Within PBEsol, Zn-site Cu (CuZn) (next to 3 S and 1 Te) in Zn2STe in R3m, #160 (on 1 of 14 sublattice sites) is found to have a cell parameter a of 3.996 Å, a cell parameter along the c axis of 20.04 Å, a mean dopant-site bond length (CN = 4) of 2.406 Å and a relative change in volume per atom of -1.720 %.

CaZrSi2 in Amm2, #38 was studied in r2SCAN (remark: doubtful: it includes the strain energy of another functional's geometry), where its formation enthalpy equals -0.6 eV atom⁻¹.

Zn4SnGeSi2N8 in P1, #1 was studied in PBE, where its average bond length from Sn to its 4 closest atoms equals 2.060 Å.

the VNiSi (110) surface in F-43m, #216 (5.7 Å thick) was studied in PBEsol, where its mean distance to the closest neighbouring atom equals 2.293 Å, its height difference between the highest and lowest nuclei in the film equals 3.931 Å and its minimum nearest-neighbour distance equals 2.259 Å.

W4Sn3MoS16 in P-6m2, #187 was studied in PET-MAD-S 1.6 (machine-learned potential) (remark: doubtful: it includes the strain energy of another functional's geometry), where its mixing enthalpy with respect to P-6m2 WMoS4 and P-6m2 WSnS4 equals 76.46 meV per atom.

Within PBEsol, the (100) surface of HfTiB2 in Pmn21 (6.2 Å film) is found to have a mean distance to the closest neighbouring atom of 2.045 Å, a height difference between the highest and lowest nuclei in the film of 4.894 Å and a minimum nearest-neighbour distance of 1.733 Å.

Within LDA, the B20 RuSi (001) surface (9.3 Å thick) is found to have a surface energy γ of 2.5 J m⁻².

The (110) surface of ZrOs in Pm-3m (13.9 Å film) was studied in PET-MAD-S 1.6 (machine-learned potential), where its surface energy γ equals 2.6 J m⁻².

Within PBEsol, Ru-site Pd (PdRu) in TaRuCo2 in P4/mmm, #123 (on 1 of 8 sublattice sites) is found to have a ΔE_sub of -0.3 eV.

Within PBEsol, the L12 MnZn3 (111) surface (8.8 Å thick) (remark: not the ground state; doubtful: it includes the strain energy of another functional's geometry) is found to have a surface energy γ of 1.4 J m⁻².

Within PBE, KNaLa2Ti4O12 in Imm2, #44 is found to have an average bond length from Na to its 12 closest atoms of 2.851 Å.

In substituting for Cd in Cd2Sn2AsP3 in C2 (1 in 8) was studied in r2SCAN (remark: doubtful), where its ΔE_sub equals 0.5 eV.

N-site C (CN) in rock-salt HfN in Fm-3m, #225 (on 1 of 27 sublattice sites) was studied in LDA, where its electronic density of states near the Fermi level (within about 0.4 eV) equals 0.260 states/eV per atom.

Within PBE, the (11-20) surface of MgZnO2 in R-3m (4.5 Å film) is found to have a calculated Eg of 0.2 eV. When Mg0.5Zn0.5O (alloy) is measured, the band gap is 4.5 eV (film).

Within AM05, WC-type NbN in P-6m2 is found to have an electronic density of states near the Fermi level (within about 0.4 eV) of 0.128 states/eV per atom.

A two-dimensional crystal of Sb2Te3 in R-3m, #166 (thickness of 3 layers) was studied in r2SCAN+rVV10, where its VBM depth below vacuum equals 4.6 eV.

Within MACE-MPA-0+D3(BJ) (machine-learned potential), In5GaAs5P in Pm is found to have a shear modulus (VRH average) of 22.60 GPa, a Hill Young's modulus EH of 60.31 GPa, a maximum phonon frequency at Γ (simulation cell) of 328.6 1/cm and a mixing enthalpy with respect to Pm In5GaP6 and Pm In5GaAs6 of -3.223 meV per atom.

Within HSE06@PBE, the MgZnSe2 (11-20) surface in R3m, #160 (12.4 Å thick) is found to have a VBM depth below vacuum of 6.6 eV.

Within PBE, SnGeSi2O8 in Immm is found to have a formation enthalpy of -1.9 eV atom⁻¹.

A two-dimensional crystal of HfPtSe4 in C2/m, #12 (thickness of 2 layers) was studied in LDA, where its calculated direct band gap equals 0.598 eV.

Within optB88-vdW, SnPb2GeSe4 in P4/mmm, #123 is found to have a formation enthalpy of -0.5 eV atom⁻¹.

Within PET-MAD-S 1.6+D3(BJ) (machine-learned potential), W2Se3Te in C2/m, #12 is found to have a shear modulus (VRH average) of 22.69 GPa, a Hill Young's modulus EH of 57.76 GPa and a ν (Hill average) of 0.273.

Ta-site W (WTa) (site 3 of 3) in Ta3SbO10 in Pm, #6 (on 1 of 6 sublattice sites) was studied in PBEsol, where its cell parameter a equals 5.266 Å, its lattice parameter b equals 3.597 Å, its cell parameter along the c axis equals 12.49 Å, its mean dopant-site bond length (CN = 5) equals 1.860 Å and its relative change in volume per atom equals 1.746 %.

Hf3S5Se in Cm, #8 was studied in vdW-DF-cx (remark: doubtful), where its me* equals 0.52 m_e.